An O interstitial in La$_2$CuAu$_2$ (No. 12) was studied in DFT (r2SCAN), where its interstitial oxygen binding energy equals 5.11 eV, its ΔV$_{rel}$(O_i) equals 2.6 Å³ and its net spin moment change of the simulation cell after inserting one oxygen atom equals 0.00 μ_B.